At the PBE+D3(BJ) level, In$_{4}$P$_{3}$Cl$_{3}$ [P$\bar{1}$] (biaxially strained by +2% in the (001) plane) shows a unit cell dimension a of 4.229 Å, a length of lattice vector b of 6.938 Å, a c of 8.619 Å, a mass density of 4.335 g/cc, a mean nearest-neighbor separation of 2.558 Å and a min. Cl–1NN distance of 2.641 Å.
At the HSEsol level, AlGa$_{2}$In$_{3}$As$_{6}$ [C2] shows a calculated lowest direct bandgap of 0.873 eV.
According to PBEsol, Lu$_{3}$LaO$_{6}$ [P3m1] has a volume of 13.4 Å^3/atom.
At the PBEsol level, mercurous oxide (Hg$_{2}$O) [Pn$\bar{3}$m] shows a volume of 22.7 Å^3/atom.